{"formula": "Al2In", "sg": "I4/mmm", "xc": "DFT-r2SCAN", "bulk modulus B_0 [GPa]": 62}
{"formula": "Cd5OS4", "sg": "I-4m2", "xc": "MACE-MPA-0 (machine-learned potential)", "bulk modulus B_0 [GPa]": 58}
{"formula": "Cu2InAlO4", "sg": "P2/m", "xc": "MACE-MPA-0 (machine-learned potential)", "bulk modulus B_0 [GPa]": 139}
{"formula": "LaGeBi2", "sg": "P4/mmm", "xc": "DFT-r2SCAN", "bulk modulus B_0 [GPa]": 59}
{"formula": "InRuMn2", "sg": "F-43m", "xc": "MACE-MPA-0 (machine-learned potential)", "bulk modulus B_0 [GPa]": 119}
{"formula": "HfInNaF6", "sg": "P312", "xc": "PET-OMat-S (machine-learned potential)", "bulk modulus B_0 [GPa]": 20}
{"formula": "Pd2NiCo", "sg": "P-6m2", "xc": "DFT-r2SCAN", "bulk modulus B_0 [GPa]": 187}
{"formula": "Sn2TiMnGd", "sg": "I-4m2", "xc": "MACE-MPA-0 (machine-learned potential)", "remark": "not the ground state", "bulk modulus B_0 [GPa]": 70}
{"formula": "CsH", "sg": "Fm-3m", "case": "on the lattice of RbH", "measured": "unstrained CsH (6-coordinated): bulk modulus 8 GPa", "xc": "DFT-PBEsol", "bulk modulus B_0 [GPa]": 17}
{"formula": "Rh4VTi3", "sg": "I4/mmm", "xc": "DFT-PBEsol", "bulk modulus B_0 [GPa]": 213}
{"formula": "TiCdO3", "sg": "Pnma", "measured": "bulk modulus 212 GPa (perovskite, isotropic aggregate)", "xc": "DFT-PBEsol", "bulk modulus B_0 [GPa]": 206}
{"formula": "GaSnO3", "sg": "P-31m", "xc": "SevenNet-0 (machine-learned potential)", "bulk modulus B_0 [GPa]": 86}
{"formula": "ScZrFeGe2", "sg": "C2/m", "xc": "DFT-r2SCAN", "bulk modulus B_0 [GPa]": 136}
{"formula": "CuAg4Ir3", "sg": "P2/m", "xc": "SevenNet-0 (machine-learned potential)", "bulk modulus B_0 [GPa]": 159}
{"formula": "Pt2Nb3", "sg": "I4/mmm", "xc": "PET-MAD-S 1.6 (machine-learned potential)", "bulk modulus B_0 [GPa]": 171}
{"formula": "TaMoN", "sg": "P4/nmm", "xc": "DFT-PBEsol", "bulk modulus B_0 [GPa]": 329}